First-principles data

## near-interface Ga dangling bond (three N neighbours) with an extra H, Si3N4 on GaN(1-100), at a depth of 0.6 Å in the GaN from interface 1
DFT-r2SCAN results
remark: one site in one model; a metastable level in HSE06; a lower structure may be missing; the carrier is trapped on other atoms nearby; the same calculation in HSE06 missed its lab check
thermodynamic charge transition level ε(+1/0) referenced to the GaN valence band maximum: 0.75 eV

## a Ga vacancy near the interface of Al2SiO5 on GaN(0001), 6.1 Å into the GaN from interface 1, the Ga face, (0001), of GaN against Al2SiO5, at a site bonded to 4 N
DFT-r2SCAN results
remark: one site in one model; a metastable level in HSE06; the defect moves or rebonds away from this site; not converged with the cell's size; the same calculation in HSE06 missed its lab check
thermodynamic charge transition level ε(+3/+2) referenced to the GaN valence band maximum: 0.46 eV